A15 Ti₃Pt
functional: SCAN
density of electronic states g(E) within roughly 0.4 eV on either side of the Fermi level: 1.166 states/eV per atom

InGa2AsSb2 (P3m1), -1.5% biaxial strain in the (10-10) plane
functional: r2SCAN
unit-cell edge length c: 10.51 angstrom
ρ: 5.588 g/cm³
mean NN distance: 2.605 angstrom
minimum first-shell distance around Ga: 2.575 angstrom
distance from gallium to the furthest atom in its first coordination sphere: 2.649 angstrom
strain perpendicular to the (101̄0) plane: 1.111 %

LiFeBr₄ (I4̄)
functional: r2SCAN
remark: without LO-TO splitting
highest-frequency Γ mode without LO–TO splitting: 303 cm⁻¹

HfTiSe6 (Pm), on the lattice of HfTiS6
functional: rVV10
density of electronic states g(E) within roughly 0.2 eV on either side of the Fermi level: 0.213 states/eV per atom

TiNbZr₄Zn₆ (I4/mmm)
functional: PBEsol
calculated band gap: 0.00 eV

TlGaS₂ (I4/mcm)
functional: PBEsol
remark: without LO-TO splitting
highest-frequency Γ mode without LO–TO splitting: 379 cm⁻¹

Zr2GaC (R-3m)
functional: r2SCAN
ρ: 6.504 g/cm³
mean NN distance: 2.467 angstrom
unit-cell parameter a: 3.331 angstrom
unit-cell edge length c: 21.05 angstrom
shortest interatomic distance involving Ga: 2.951 angstrom

Ag10PtAu (Fmmm), +3% biaxial strain in the (100) plane
functional: SOGGA
density of electronic states g(E) within roughly 0.4 eV on either side of the Fermi level: 0.285 states/eV per atom
mean in-plane stress σ∥ (positive = tensile): 5.961 GPa

Li₃N (Pm3̄m), ε_[001] = +1%, uniaxial
functional: BEEF-vdW
calculated band gap: 0.96 eV
measured: unstrained Li3N (P6/mmm): band gap = 2.2 eV (300 K)

TaInS₂ (P6̄m2), ε_[0001] = +2.4%, uniaxial
functional: r2SCAN
mean lateral strain ε_lat: -0.013 %

Mg₂SeTe (P3m1)
functional: GW (G0W0@PBEsol)
calculated band gap: 3.03 eV

Mg₃HgTe₄ (P4̄3m)
functional: B1WC
calculated direct band gap: 2.034 eV